Computed values

Crystal; Symmetry; Case; Theory; Remark; Vertical emission energy if radiative (electron capture at charge -1) [eV]; Vertical photoionization energy (electron release from charge -2) [eV]; Vertical emission energy if radiative (hole capture at charge -2) [eV]; Vertical photoionization energy (hole release from charge -1) [eV]
4H-SiC; -; N-vacancy pair (N_C–V_Si), C_h–Si_k site pair, total magnetization 2 μ_B (q = -1) and 1 μ_B (q = -2); HISS; such values missed their lab check; 0.61; 1.44; 2.24; 3.07
diamond cubic Si; Fd-3m; C on Si's site next to C on Si's site, net spin 1 μB at charge -1 and 0 μB at charge -2; DD-r²SCAN; "the pair isn't bound at some charges; such values missed their lab check"; 0.07; 0.30; 0.85; 1.08